When the 121Sb Mössbauer spectrum of BaPtAuSb$_2$ (P2$_1$/m, #11) is calculated with r2SCAN+rVV10, the average isomer shift relative to InSb is 0.03 mm/s.